Computed values

BiNbLi2O6 (space group R3), ordering with R3 symmetry, 23% of pairs unlike by DFT-PBE (remark: doubtful: it includes the strain energy of another functional's geometry) -> energy per atom referenced to the R3-ordered phase with 46% unlike pairs 74.27 meV atom⁻¹
AlInSc2O6 (space group R3), ordering with R3 symmetry, 23% of pairs unlike by SevenNet-l3i5 (machine-learned potential) -> energy per atom referenced to the R3-ordered phase with 46% unlike pairs 4.849 meV atom⁻¹